| Formula | Space group | System | Method | Remark | Result |
|---|---|---|---|---|---|
| Ti4NiPd | Cmmm | - | DFT-r2SCAN | - | density of states within about 0.2 eV of the Fermi level 0.634 states/eV per atom |
| TiRh7 | Fm-3m | +3% biaxial strain in the (001) plane, other dimensions held | HSEsol | - | density of states within about 0.2 eV of the Fermi level 0.851 states/eV per atom; energy relative to the unstrained cell 46.60 meV/atom; mean in-plane stress, positive in tension 17.25 GPa |
| MgGeSe3 | R-3 | - | DFT-PBEsol | - | density of states within about 0.2 eV of the Fermi level 0.109 states/eV per atom; shear modulus (Hill average) 21.38 GPa; Young's modulus (Hill average) 57.47 GPa; elastic constant C11 102.1 GPa; elastic constant C12 54.09 GPa; elastic constant C13 38.92 GPa |
| Mo2CSi | Pmm2 | - | HSE12+SOC | - | density of states within about 0.2 eV of the Fermi level 0.311 states/eV per atom; mean Fermi velocity 5.305 10⁵ m/s |
| NbV5Sn2 | P-4m2 | - | DFT-HSE06 | - | density of states within about 0.2 eV of the Fermi level 0.868 states/eV per atom |
| V5S4 | I4/m | - | DFT-PBEsol | - | density of states within about 0.2 eV of the Fermi level 0.601 states/eV per atom |
| AuIn3As4 | I-42m | - | DFT-r2SCAN | - | density of states within about 0.2 eV of the Fermi level 0.508 states/eV per atom |
| GaCu6Ge | P-6m2 | in the unit cell of Cu6SnGe | DFT-PBEsol | - | density of states within about 0.2 eV of the Fermi level 0.330 states/eV per atom |
| Sn4CuNi | P4/mmm | - | DFT-r2SCAN | - | density of states within about 0.2 eV of the Fermi level 0.343 states/eV per atom |
| cubic Laves phase Cr2Nb | - | - | AM05 | - | density of states within about 0.2 eV of the Fermi level 1.165 states/eV per atom |
| Pt2Ir | I4/mmm | - | DFT-HSE06 | - | density of states within about 0.2 eV of the Fermi level 1.296 states/eV per atom; mean Fermi velocity 4.497 10⁵ m/s |
| PdPtSe4 | C2/m | +0.75% (100) biaxial strain | r2SCAN+D3(BJ)-ATM | - | density of states within about 0.2 eV of the Fermi level 0.305 states/eV per atom; energy relative to the unstrained cell 1.219 meV/atom; mean in-plane stress, positive in tension 1.220 GPa |
| Nb2W3Ta4 | P-3m1 | on the lattice of Nb2W3Mo4 | DFT-r2SCAN | - | density of states within about 0.2 eV of the Fermi level 0.853 states/eV per atom |
| Ga2Pt2LaSr | P-3m1 | - | SOGGA | - | density of states within about 0.2 eV of the Fermi level 0.597 states/eV per atom |
| PtIr5 | P4/mmm | - | rSCAN | - | density of states within about 0.2 eV of the Fermi level 0.993 states/eV per atom |
| TaHfRu6 | P4/mmm | - | r2SCAN+SOC | - | density of states within about 0.2 eV of the Fermi level 1.145 states/eV per atom |
| TaTiN2 | Pmmn | - | DFT-PBEsol | - | density of states within about 0.2 eV of the Fermi level 0.386 states/eV per atom; shear modulus (Hill average) 179.0 GPa; Young's modulus (Hill average) 452.7 GPa; Poisson's ratio (Hill average) 0.265; longitudinal speed of sound in a polycrystal 7.202 km/s; transverse speed of sound in a polycrystal 4.073 km/s |
| Al3NiPtIr | P4mm | - | rSCAN | - | density of states within about 0.2 eV of the Fermi level 0.291 states/eV per atom |
| Co3PdSi4 | R3 | - | DFT-r2SCAN | - | density of states within about 0.2 eV of the Fermi level 0.419 states/eV per atom; shear modulus (Hill average) 94.07 GPa; Young's modulus (Hill average) 247.6 GPa; elastic constant C11 352.6 GPa; elastic constant C12 154.9 GPa; elastic constant C13 158.5 GPa |
| Ni2Cr | Cmcm | - | DFT-r2SCAN | - | density of states within about 0.2 eV of the Fermi level 0.749 states/eV per atom |
| Sb3Te2 | R-3m | - | DFT-HSE06 | - | density of states within about 0.2 eV of the Fermi level 0.548 states/eV per atom |
| HfRuRhGa | F-43m | +3% biaxial strain in the (001) plane | rev-vdW-DF2 | - | density of states within about 0.2 eV of the Fermi level 0.148 states/eV per atom; energy relative to the unstrained cell 29.17 meV/atom; mean in-plane stress, positive in tension 10.06 GPa |
| Ba2ZnCd3Ge4 | C222 | - | r2SCAN+SOC | - | density of states within about 0.2 eV of the Fermi level 0.187 states/eV per atom |
| Cu2GeTe3 | Imm2 | uniaxial strain ε = -0.75% along [001] | DFT-r2SCAN | - | density of states within about 0.2 eV of the Fermi level 0.158 states/eV per atom; energy relative to the unstrained cell 0.212 meV/atom; uniaxial stress, positive in tension -0.300 GPa |
| CuRhNb | I4mm | - | AM05 | - | density of states within about 0.2 eV of the Fermi level 0.931 states/eV per atom; mean Fermi velocity 2.200 10⁵ m/s |
| IrWTa2 | Fm-3m | - | rSCAN | doubtful | density of states within about 0.2 eV of the Fermi level 0.634 states/eV per atom; mean Fermi velocity 4.587 10⁵ m/s |
| Sn3S3Se2Te | P3m1 | - | vdW-DF3-opt2 | - | density of states within about 0.2 eV of the Fermi level 0.221 states/eV per atom |
| Pb3Te4 | R-3m | - | rVV10 | - | density of states within about 0.2 eV of the Fermi level 0.746 states/eV per atom |
| CuRu2Sc3 | P4/mmm | - | TPSS | - | density of states within about 0.2 eV of the Fermi level 0.594 states/eV per atom |
| Pd5TlAs | P4/mmm | - | DFT-r2SCAN | - | density of states within about 0.2 eV of the Fermi level 0.157 states/eV per atom |
| Mg4IrCuIn2 | P-6m2 | - | HSE12s | - | density of states within about 0.2 eV of the Fermi level 0.308 states/eV per atom |
| marcasite-type RuN2 | - | at 6 GPa | DFT-HSE06 | - | density of states within about 0.2 eV of the Fermi level 0.227 states/eV per atom |